Crystal & Space group & Case & Method & Remark & me* [m_e] & lab value \\
\hline
rhombohedral KNbO3 & R3m & - & optB88-vdW & - & 0.75 & - \\
LiF & Fm3̄m, No. 225 & uniaxially strained by +1% along [001] & DFT-r2SCAN & - & 0.88 & - \\
MgGeO₂ & R3̄m, No. 166 & - & DFT-PBEsol & - & 0.51 & - \\
3C-SiC & F4̄3m, No. 216 & uniaxially strained by +1% along [110] & DFT-PBEsol & doubtful: the result may have an error that comes from the set-up or the analysis & 0.29 & unstrained SiC (zincblende, F-43m): electron mass = 0.31 m_e \\